Calculated properties

Q: What does r2SCAN give for O_i in amorphous InGaZnO4 (site hosting a peroxide anion at net defect charge 0, cation–O distances 1.94 Å (Ga) and 2.21 Å (In) for one atom, 2.10 Å (In) and 2.17 Å (Zn) for the other) (remark: a learned potential made the glass; not checked against measurements, and a related check on crystals missed; the RPA puts such levels lower in energy; one site in one model)?
A: The (0/−2) CTL below the CBM is 1.07 eV.